DFT results

PBE predicts that CaPbTi$_{2}$O$_{6}$ (I4mm, no. 107) has a formation energy of -2.7 eV per atom.
PBEsol gives a 2D sheet of FeGaO$_{2}$Cl$_{2}$ (constrained to the FeAlO$_{2}$Cl$_{2}$ lattice) an average nearest-neighbor distance of 2.043 Å, a height difference Δz between the highest and lowest atoms of 5.221 Å and a ⟨d⟩ from the Ga site to its 4 NNs of 2.008 Å.
PBEsol gives ordered Hf$_{0.5}$Zr$_{0.5}$N (P4mm, no. 99) (biaxial ε$_{∥}$ = -2%, (001) plane) a volume per atom of 11 Å^3/atom.
PBE+D3(BJ) gives 4H-SnS$_{2}$ (P6$_{3}$mc, no. 186) a m$_{h}$* (harmonic average over directions) of 0.770 mₑ.
r²SCAN gives ordered MgSn$_{0.5}$Ge$_{0.5}$O$_{3}$ (R3, no. 146) (sheared by +2.25% between the [0001] and [11$\bar{2}$0] axes) (remark: doubtful: it includes the strain energy of another functional's geometry) a strain energy per atom of 1.091 meV per atom.
PBEsol predicts that a 2D sheet of Sb$_{2}$SeTe$_{2}$ has a calculated minimum direct energy gap of 0.842 eV.
PET-MAD-S 1.6+D3(BJ) (machine-learned potential) predicts that ZrPtSi (F$\bar{4}$3m, no. 216) (biaxial ε$_{∥}$ = -1%, (001) plane) has a lowest zone-center optical phonon frequency (negative if imaginary) of 224.9 cm-1.
SevenNet-0 (machine-learned potential) predicts that Pb3Zr2TiO9 (Amm2) has a lowest zone-center optical phonon frequency (negative if imaginary) of -167.0 cm-1.